Computed values

formula & symmetry & theory & remark & ΔHf [eV atom⁻¹] \\
\hline
RhNiRu & #107 & HSE06 & doubtful: it includes the strain energy of another functional's geometry & 0.16 \\
ZnIrFe₂ & #123 & SevenNet-0 (machine-learned potential) & - & -0.07 \\